| formula | symmetry | system | theory | remark | result |
|---|---|---|---|---|---|
| Ca1 Hg1 Mo2 O8 | P2₁/c | H at an interstitial site (Hᵢ) | the study of a defect in HSE06 (with r²SCAN+rVV10's lattice and size correction) | - | acceptor transition level of the defect above the valence band maximum (HSE06) 3.91 eV; deepest defect transition level measured from the nearer of the VBM and CBM (HSE06) 1.35 eV; EC − ED of interstitial hydrogen (HSE06) 1.35 eV; H⁺ interstitial formation energy at the valence band edge with respect to gas-phase H₂ (HSE06 hybrid functional) -2.06 eV |
| Bi1 K3 O3 | I4̄3m | F-for-O substitution (FO) | the study of a defect in HSE06 (on r²SCAN's structures) | - | acceptor transition level of the defect above the valence band maximum (HSE06) 2.88 eV; deepest defect transition level measured from the nearer of the VBM and CBM (HSE06) 1.99 eV; impurity donor depth below the bottom of the conduction band with the HSE06 hybrid functional 2.09 eV |
| Ge1 O12 Pb2 Se4 | P2₁/c | F-for-O substitution (FO) | the study of a defect in HSE06 (on r²SCAN's structures) | - | acceptor transition level of the defect above the valence band maximum (HSE06) 3.03 eV; deepest defect transition level measured from the nearer of the VBM and CBM (HSE06) 1.82 eV; impurity donor depth below the bottom of the conduction band with the HSE06 hybrid functional 1.82 eV |
| Li4 Mg1 N4 Zn3 | P4̄3m | Li monovacancy (VLi) | a hydrogen-like model (on r²SCAN's band mass) | a hydrogen-like estimate | acceptor transition level of the defect above the valence band maximum (HSE06) 0.09 eV; deepest defect transition level measured from the nearer of the VBM and CBM (HSE06) 0.09 eV |
| ilmenite TiSnO₃ | - | H at an interstitial site (Hᵢ) | the study of a defect in HSE06 (with r²SCAN+rVV10's lattice and size correction) | - | acceptor transition level of the defect above the valence band maximum (HSE06) 1.65 eV; deepest defect transition level measured from the nearer of the VBM and CBM (HSE06) 0.71 eV; EC − ED of interstitial hydrogen (HSE06) 0.71 eV; H⁺ interstitial formation energy at the valence band edge with respect to gas-phase H₂ (HSE06 hybrid functional) 0.11 eV |
| Cd1 Cs1 Te3 Tm1 | Cmcm | H at an interstitial site (Hᵢ) | the study of a defect in HSE06 (with r²SCAN+rVV10's lattice and size correction) | 4f levels left out | acceptor transition level of the defect above the valence band maximum (HSE06) 1.07 eV; deepest defect transition level measured from the nearer of the VBM and CBM (HSE06) 1.07 eV; EC − ED of interstitial hydrogen (HSE06) 1.14 eV; H⁺ interstitial formation energy at the valence band edge with respect to gas-phase H₂ (HSE06 hybrid functional) 0.98 eV |
| S3 Sc1 Se1 Si1 Tl1 | P2₁ | Hf-for-Sc substitution (HfSc) | the study of a defect in HSE06 (with r²SCAN's lattice and size correction) | - | acceptor transition level of the defect above the valence band maximum (HSE06) 2.90 eV |
| KScTe2 | R-3m | Mg on Sc's site | a hydrogen-like model (on r²SCAN's band mass) | a hydrogen-like estimate | acceptor transition level of the defect above the valence band maximum (HSE06) 0.03 eV; deepest defect transition level measured from the nearer of the VBM and CBM (HSE06) 0.03 eV |
| Ba1 K1 O4 V1 | Pnma | F-for-O substitution (F_O) | the study of a defect in HSE06 (on r²SCAN's structures) | - | acceptor transition level of the defect above the valence band maximum (HSE06) 5.26 eV; deepest defect transition level measured from the nearer of the VBM and CBM (HSE06) 2.19 eV; impurity donor depth below the bottom of the conduction band with the HSE06 hybrid functional 2.19 eV |
| Ga1 P1 S1 Zn1 | Pmn2₁ | Cu-for-Zn substitution (CuZn) | the study of a defect in HSE06 (in r²SCAN's lattice) | - | acceptor transition level of the defect above the valence band maximum (HSE06) 0.40 eV; deepest defect transition level measured from the nearer of the VBM and CBM (HSE06) 0.40 eV |
| Be2 Cd1 Se3 | Fdd2 | Al-for-Be substitution (AlBe) | the study of a defect in HSE06 (with r²SCAN's lattice and size correction) | - | acceptor transition level of the defect above the valence band maximum (HSE06) 3.00 eV; deepest defect transition level measured from the nearer of the VBM and CBM (HSE06) 0.34 eV; HSE06 depth of the Al donor level below the CBM 0.34 eV |
| Al1 Ge1 Te1 | R3̄m | Mg-for-Al substitution (MgAl) | the study of a defect in HSE06 (with r²SCAN+rVV10's lattice and size correction) | - | acceptor transition level of the defect above the valence band maximum (HSE06) 0.08 eV; deepest defect transition level measured from the nearer of the VBM and CBM (HSE06) 0.08 eV |
| Cl6 Mg3 S4 Se4 W4 | P1 | Cl monovacancy (VCl) | the study of a defect in HSE06 (with r²SCAN+rVV10's lattice and size correction) | - | acceptor transition level of the defect above the valence band maximum (HSE06) 2.03 eV; HSE06 energy separation between the deepest anion vacancy level and the nearer band edge 0.44 eV; donor ionisation energy EC − ED calculated with HSE06 0.44 eV |
| Tl4Ti3S14 | C2/c | S vacancy | the study of a defect in HSE06 (in r²SCAN+rVV10's lattice) | - | acceptor transition level of the defect above the valence band maximum (HSE06) 1.49 eV; ΔE between deepest V_S level and nearest band edge (HSE06) 0.59 eV |
| O5 Sn1 Zr2 | C2/c | N-for-O substitution (NO) | the study of a defect in HSE06 (with r²SCAN+rVV10's lattice and size correction) | - | acceptor transition level of the defect above the valence band maximum (HSE06) 0.43 eV; deepest defect transition level measured from the nearer of the VBM and CBM (HSE06) 0.43 eV |
| Al5 As5 Be2 Te5 Zn3 | P222₁ | S-for-As substitution (SAs) | the study of a defect in HSE06 (with r²SCAN's lattice and size correction) | - | acceptor transition level of the defect above the valence band maximum (HSE06) 1.96 eV; deepest defect transition level measured from the nearer of the VBM and CBM (HSE06) 0.21 eV; HSE06 depth of the S donor level below the CBM 0.21 eV |